{"compound": "zinc-blende AlP", "space_group": "F4̄3m, No. 216", "method": "GFN1-xTB (tight binding)", "volume [Å³ per atom]": 21.5}